DFT results

With DFT-PBEsol, we obtain for the (110) face of Sc4Zr5 (I4/mmm) (thickness t = 20.2 Å) a surface energy of 1.25 J/m².

Calculations on Nb-site Pd (Pd_Nb) in Mg3Nb6O11 (P-3m1) (on 1 of 12 sublattice sites) with DFT-PBEsol yield a substitution energy of 3.52 eV.

With r²SCAN+rVV10, we obtain for the (10-10) surface of BaMnP2Se8 (P-3) (10.5 Å film) a largest spin moment on one atom of 3.487 μB.

Calculations on the (001) face of MnCo4Ge6 (I-42m) (thickness t = 4.3 Å) with PET-OMat-S (machine-learned potential) yield a surface energy of 1.48 J/m².

With DFT-PBEsol, we obtain for Y substituting for Hf in half-Heusler HfIrSb (F-43m) (1 in 16) a substitution energy of 0.24 eV.

Calculations on the (100) surface of ScB4 (P4/mbm) (10.4 Å film) with DFT-PBEsol yield a surface energy of 2.64 J/m².

Calculations on Ra2TlTaO6 (Fm-3m) with PET-MAD-S 1.6 (machine-learned potential) yield a longitudinal speed of sound in a polycrystal of 4.643 km/s, a transverse speed of sound in a polycrystal of 2.659 km/s and an elastic Debye temperature of 350.7 K.

With r²SCAN+rVV10, we obtain for Mo-site vanadium in Ta3W3Mo (R3m) (on 1 of 4 sublattice sites) a substitution energy of 0.32 eV.

With GAM, we obtain for a neutral Ta vacancy defect (Vac_Ta) in TaWS4 (R3m) (24-site supercell) a density of states within about 0.4 eV of the Fermi level of 0.300 states/eV per atom.

Calculations on the (110) surface of TaPt (P4/nmm) (14.2 Å film) with SCAN+rVV10 yield a work function of 4.96 eV.

With DFT-HSE06, we obtain for La3NiIn5 (P31m) a density of states within about 0.4 eV of the Fermi level of 0.382 states/eV per atom.

Calculations on LaYAgAl (F-43m) with DFT (LDA) yield a density of states within about 0.2 eV of the Fermi level of 1.107 states/eV per atom and a mean Fermi velocity of 2.007 10⁵ m/s.

With DFT-PBEsol, we obtain for a (010) film of TiMo3 (about 9 Å thick ({110} on the underlying cubic axes), with Al for the outermost Ti) a density of states within about 0.2 eV of the Fermi level of 0.743 states/eV per atom.

With DFT (LDA), we obtain for Br-site Te (Te_Br) in RbBrCl2 (P63/mmc) (on 1 of 8 sublattice sites) a net spin moment of the cell of 1 μB and a largest spin moment on one atom of 0.357 μB.

Calculations on a thin film exposing the (100) face of Nb4SiBi2 (around 10 Å in thickness, indices relative to the ordered structure's axes, outermost Nb exchanged for Ta) with HSE03 yield a density of states within about 0.2 eV of the Fermi level of 0.480 states/eV per atom.

With DFT-HSE06, we obtain for the (001) face of MoIr2 (I41/amd) (thickness t = 11.5 Å) a density of states within about 0.2 eV of the Fermi level of 0.579 states/eV per atom.